Task: estimate the optB88-vdW//rev-vdW-DF2 result for the elementary step Mo(NH)Cl2* + H* → Mo(NH)Cl* + HCl* on β-Mo2N(001) with mixed Mo/N termination (remark: this method puts whole depositions too far uphill).
Answer: ΔE_rxn (species adsorbed separately) 1.58 eV

Q: What does RPBE give for Cl impurity at the fcc-Cu Σ13(320)[001] STGB (one impurity atom per 0.69 nm²) (remark: only its sign in r2SCAN was checked against measurements)?
A: The Rice-Wang change in work of separation per solute atom, solute left in its as-cleaved position (negative if embrittling) is -2.52 eV.

Task: estimate the r²SCAN+rVV10 result for polar orthorhombic (Pca21) HfO2 with Fe on 12.5% of the cation sites and compensating vacancies on 3.12% of the O sites (stress-free, one quasi-random Hf28Fe4O62 cell, single domain, axis 1 the long one and 3 along the polarization as counted from fluorite) (remark: not checked against measurements).
Answer: stress-form piezoelectric constant (e33) -1.14 C/m², stress-form piezoelectric constant (e31) -1.40 C/m², stress-form piezoelectric constant (e32) -1.25 C/m², stress-form piezoelectric constant (e15) -0.14 C/m² and stress-form piezoelectric constant (e24) 0.48 C/m²

Q: What does r²SCAN+rVV10 give for layered hexagonal (held flat) GaN (clamped to the wurtzite phase's (0001) plane at +1% biaxial strain)?
A: The mean Ga charge state from Bader partitioning, positive for electron loss is 1.71 e and the mean N charge state from Bader partitioning, positive for electron loss is -1.71 e.

Q: What does r²SCAN + T-matrix and Boltzmann transport give for Ni_i in magnesia (MgO) (Fm-3m, No. 225) (uncharged) (remark: this method missed its lab check; rough, as an atom is too loosely held to be harmonic)?
A: The defect density required to reduce the lattice thermal conductivity by 10% at 300 K is 1.2e+19 per cm³ and the defect density required to reduce the lattice thermal conductivity by 50% at 300 K is 1.5e+20 per cm³.

Task: estimate the HSE06 on r²SCAN geometries result for a Zn atom (bonded to 4 O at 1.95 to 2.05 Å) (the lower in coupling of 2 such) in amorphous In-Zn-O with In:Zn = 1:3 (quenched structure 4, no defects) (remark: such values missed their lab check; a learned potential made the glass).
Answer: C_Q(⁶⁷Zn) 12.2 MHz

Q: What does rev-vdW-DF2 give for the elementary step Ta(NH3)F2* → Ta(NH3)F* + F* on the N-terminated (10-11) surface of ε-phase TaN (remark: this method missed its lab check)?
A: The energy barrier for the surface reaction from the adsorbed initial state is 0.92 eV.

Task: estimate the PBEsol ΔSCF on r²SCAN+rVV10 geometries result for a C atom (bonded to 3 H and In; one of 3 alike) of intact adsorbed InMe3 on Si(100)-(2×1), with one NH2 and one H on each dimer, and every NH2 on the same side of the row (coverage 0.85 per nm²) (remark: its lab check passed, but had no case like this).
Answer: C 1s binding energy (referenced to the vacuum level of the adsorbate-free surface, calibrated to one measured line) 287.42 eV

Q: What does r²SCAN on r²SCAN+rVV10 geometries give for the reaction Si-O + NH3 → Si-NH2 + H-O of one molecule with one Si-O bond in organosilicate glass (SiCOH) with two methyl groups to three Si (modelled as Si27C18O45H54) (at one 1.61 Å bond picked as typical, with the attacked Si bonded to 4 O, and the leaving O to 2 Si at an angle of 139° to the bond) (remark: the same calculation in r2SCAN+rVV10 missed its lab check on reaction energies; the glass is a bond-switching model)?
A: The reaction energy ΔE referenced to the isolated molecule and the bare glass, negative if favorable is 0.90 eV.

Q: What does rev-vdW-DF2 give for surface decomposition of Ru(C2H5)* to Ru* + C2H5* over Ru(10-11) (remark: this method missed its lab check; an earlier saddle may be higher)?
A: The energy barrier for the surface reaction from the adsorbed initial state is 0.54 eV.

Q: What does PBE0-D3(BJ) give for gaseous SiH3(iPr)?
A: The Si-H internuclear separation (center-ligand) is 1.488 angstrom, the Si-C internuclear separation (center-ligand) is 1.883 angstrom, the partial charge on the central Si from IAO population analysis is 0.62 e and the Bader charge of the central Si atom is 2.70 e.

Task: estimate the r²SCAN + Boltzmann transport with a constant mean free path result for RhGe4 (P3121, No. 152) (DFT-r2SCAN optimised crystal structure) (remark: this method missed its lab check; so anisotropic that a polycrystal's value can lie far from the mean).
Answer: Hall carrier density at 295 K from the absolute value of the average Hall coefficient 0.506 ×10²² cm⁻³ and μ_Hall/ℓ (T = 295 K, MFP ℓ in nm) 3.72 cm²/Vs

Q: What does r²SCAN+rVV10//rev-vdW-DF2 give for an adlayer of acac on Sc/Si-terminated ScSi(010) (axes c < a < b) (1.6 nm² cell, acac: acetylacetonate) (remark: not checked against measurements; the program warned about an electronic state)?
A: The adlayer formation energy per adsorbate at 3.8 nm⁻², from CH4(g), H2O(g) and H2(g) is 3.12 eV.

Task: estimate the DFT-r2SCAN result for an O atom (neighbours Ga at 1.84 Å (which has 4 O), Ga at 1.88 Å (3 O), Ga at 1.94 Å (4 O); 2.72 Å from the defect) at an O vacancy (charge +1; the missing O was bonded to 2 In and 1 Ga; nearest metals Ga at 1.8 Å, In at 2.3 Å, In at 2.6 Å, Zn at 2.7 Å and Ga at 3.1 Å) in low-density non-crystalline InGaZnO4 (mass density 4.75 g/cm³) (remark: a learned potential made the glass; this form is never the stable one in HSE06).
Answer: N_s↑ − N_s↓ in the atom's PAW sphere 0.007 electrons and p-orbital spin population in the atom's PAW sphere 0.053 electrons

Task: estimate the r²SCAN+rVV10 result for a free-standing (-101) film of 8 cation layers cut from monoclinic (P21/c) Hf0.5Zr0.5O2 (Hf and Zr in alternate planes, 1×2 cell, bare) (remark: not checked against measurements).
Answer: ⟨q_Bader⟩ of cations in cation layer 1 (surface layer = 1, average of both faces) 2.58 e, ⟨q_Bader⟩ of cations in cation layer 2 (surface layer = 1, average of both faces) 2.65 e, ⟨q_Bader⟩ of cations in cation layer 3 (surface layer = 1, average of both faces) 2.66 e and ⟨q_Bader⟩ of cations in cation layer 4 (surface layer = 1, average of both faces) 2.67 e

Task: estimate the optB88-vdW//r²SCAN+rVV10 result for the reaction SiMe3(NMe2) → C5H14NSi* + H* (by C-H scission, on the surface's metal atoms; SiMe3(NMe2) = (dimethylamino)trimethylsilane) on bare TiN(100) (1.16 nm² cell) (remark: r2SCAN+rVV10 missed its lab check on barriers).
Answer: reaction barrier from the adsorbed state 1.56 eV and apparent barrier (transition state vs. separated reactants) 0.41 eV

Task: estimate the RPBE + a wind-force scattering model result for the migration of a lattice Al atom into a neighboring V_Al site in NiAl3 (Pnma, No. 62) (equivalent initial and final sites (Al, 8d), hop length 2.73 Å, fractional Δx = 0.16, Δy = 0.11, Δz = 0.5) (remark: the same calculation in r2SCAN missed its lab check; the calculated sign isn't robust; its sign is often wrong in transition metals).
Answer: wind effective charge–resistivity product K for current along the hop direction (negative if the atom is pushed with the electrons) -18 micro-ohm cm

Task: estimate the DLPNO-CCSD(T)/CBS//B3LYP-D4 plus ωB97M-V/SMD solvation result for Si–Br bond cleavage by F⁻ in Si(SiH3)3–Br (a cluster model of halogen-etched silicon) in aqueous solution (microsolvated by 3 extra waters, 1 mol/L etchant, associative route) (remark: this method missed its lab check; no saddle was found, so a constrained structure stands in for it; in ωB97M-V/SMD it lies below a neighboring minimum, so is no barrier from that side).
Answer: G(TS1) − G(separated reactants) for Si–F formation at 25 °C 40.6 kJ/mol

Q: What does CCSD(T)//ωB97X-D3(BJ) give for ZnFCl → ZnF + Cl (gas phase) (remark: not checked against measurements)?
A: The ΔE_diss(0 K) is 4.45 eV.

Q: What does r²SCAN+rVV10 give for a C atom (bonded to 3 H and C; one of 2 alike) of intact adsorbed tricarbonyl(2,3-dimethylbutadiene)ruthenium on pristine Mo(110) (surface coverage 0.89 nm⁻²) (remark: at best metastable, as a reacted form is lower)?
A: The bonded C–H distance is 1.09 angstrom, the length of the C–C bond is 1.50 angstrom and the Δz above the uppermost heavy atom of the adsorbate-free surface is 4.6 angstrom.

Task: estimate the PBE0-D3(BJ) on r²SCAN+rVV10 geometries result for one He atom in amorphous-phase SiO2 (remark: not checked against measurements; a learned potential made the glass).
Answer: median of E_TS − E_gas for permeation over 5 cells (TS: highest point of the easiest path through the glass, gas: free-gas reference state) 0.17 eV and median diffusion barrier over 5 cells (highest point on the lowest-barrier path through the glass, relative to the lowest-energy site) 0.22 eV

Q: What does ωB97M-V//ωB97X-D3(BJ) give for the gas-phase dissociation InCl(NMe2)⁺ (in loosely held pieces) → In(NMe2)⁺ + Cl (remark: not checked against measurements)?
A: The dissociation energy at 0 K is 4.00 eV.

Task: estimate the CCSD(T)//ωB97X-D3(BJ) result for the reaction GaH2(OH2)(g) + e⁻ → GaH(OH2)⁺(g) + H⁻(g) + e⁻ (remark: not checked against measurements).
Answer: 0 K thermochemical threshold energy 8.46 eV

Q: What does r²SCAN + transition-state theory with a kT/h prefactor give for regular O atom near the a-HfO2/a-In2O3 interface (4.2 Å into the amorphous In2O3 from interface 2, total charge +1, reaction: O-H → H on another O, sought towards the channel's middle) (remark: one path at one site in one model; an end point may not be fully relaxed; may include a change elsewhere in the stack; the path dips below its end; not checked against measurements)?
A: The log10 k_−1 (k_−1 in s⁻¹, reverse step, ZPE-corrected) at 125 °C is 7.1 and the log10 k_−1 (k_−1 in s⁻¹, reverse step, ZPE-corrected) at 400 °C is 9.7.

Task: estimate the r²SCAN + Boltzmann transport with a constant mean free path result for La2Ni2In (Pbam) (r2SCAN structure, axes c < a < b) (remark: this method missed its lab check; so anisotropic that a polycrystal's value can lie far from the mean).
Answer: 295 K ordinary Hall coeff. (low field, B along a, − for electrons, + for holes) 1.40 ×10⁻¹⁰ m³/C, low-field Hall coefficient R_0 for H ∥ b at T = 295 K -1.31 ×10⁻¹⁰ m³/C, ordinary weak-field Hall coefficient at 295 K with the field along the c axis (negative for electron-like carriers) -10.6 ×10⁻¹⁰ m³/C and low-field ordinary Hall constant at 295 K, averaged over field directions (positive if hole-like) -3.49 ×10⁻¹⁰ m³/C

Q: What does HSE06 on r²SCAN geometries give for an O atom (bonded to 2 Ga and 1 Zn at 1.82 to 2.06 Å) in amorphous multicomponent oxide with In, Ga and Zn cations in a mole ratio of 1:3:6 (quenched structure 3, no defects) (remark: such values missed their lab check; a learned potential made the glass)?
A: The C_Q (e²qQ/h) of ¹⁷O is 4.75 MHz.

Q: What does rev-vdW-DF2//r²SCAN+rVV10 give for the reaction Hf(NMe2)4 → C8H23HfN4* + H* (by C-H scission; Hf(NMe2)4 = tetrakis(dimethylamido)hafnium) at a full inhibitor layer of (diethylamino)trimethylsilane (bound by SiMe3(NEt2) → SiC7H18N* + ½ H2; 2.0 per nm²) on bare W(110) surface (1.48 nm² of surface per supercell) (remark: not checked against measurements; an unconfirmed saddle; the inhibitors move aside, over an unknown barrier)?
A: The apparent barrier (transition state vs. separated reactants) is 0.82 eV and the change in transition-state energy due to the inhibitor (inhibited − uninhibited, most favorable site on each) is 3.86 eV.

Q: What does PBE0-D3(BJ)//ωB97X-D3(BJ) give for the gas-phase dissociative electron attachment e⁻ + GeF4(PH3) → GeF3(PH3)⁻ (as loosely held pieces) + F (remark: not checked against measurements)?
A: The 0 K thermochemical threshold energy is 1.36 eV.

Q: What does PBE0-D3(BJ)/SMD//B3LYP-D4 give for the aqueous cleavage of the B-N bond of B(OH)2-NHBH2 (a cluster model of boron nitride) by H3PO4 (microsolvated by 3 extra waters, 1 mol/L etchant, associative route) (remark: this method missed its lab check)?
A: The Gibbs free energy of the reactant complex relative to the separated reactants at 25 °C is 18.1 kJ/mol, the G(TS1) − G(separated reactants) for B–O formation at 25 °C is 54.9 kJ/mol, the free energy of intermediate 1 (adduct) at 25 °C with respect to the separated reactants is 42.8 kJ/mol, the G_rel of the 2nd TS (H transfer, 25 °C, reference: reactants at infinite separation) is 44.4 kJ/mol, the relative Gibbs energy of the adduct INT2 (25 °C, separated reactants as zero) is 45.5 kJ/mol and the Gibbs free energy change at 25 °C from the separated reactants to the third transition state (4 H transfers) is 78.4 kJ/mol.

Task: estimate the scalar-relativistic MP2 result for an isolated neutral P–Pt atom pair (lowest-energy state found, with respect to the isolated atoms) (remark: not checked against measurements; lacks spin-orbit coupling, which matters here).
Answer: interaction energy at a separation of 1.6 Å 1.089 eV, interaction energy at a separation of 1.8 Å -3.465 eV and interaction energy at a separation of 2 Å -4.420 eV

Q: What does DFT-HSE06 give for a near-interface O vacancy in the nitrided SiO2/4H-SiC system on the polar (0001) and (000-1) faces (interface 1: nitrided SiO2/4H-SiC(0001), Si face, depth into amorphous SiO2: 3.9 Å, site coordination: 2 Si) (remark: one site in one model; not converged with the cell's size; this method missed its lab check)?
A: The U_eff = E(q+1) + E(q−1) − 2E(q) at q = +1 is -1.01 eV.

Task: estimate the binary-encounter-Bethe (BEB) theory on Hartree-Fock orbitals with an ωB97M-V threshold result for gaseous GeF(OH) (name: fluoro(hydroxo)germanium) (remark: not checked against measurements).
Answer: total cross section for ionization by electron impact at 12 eV 0.0926 Å², total cross section for ionization by electron impact at 15 eV 0.472 Å², total cross section for ionization by electron impact at 20 eV 1.46 Å², total cross section for ionization by electron impact at 30 eV 3.24 Å², total cross section for ionization by electron impact at 50 eV 4.87 Å² and total cross section for ionization by electron impact at 70 eV 5.40 Å²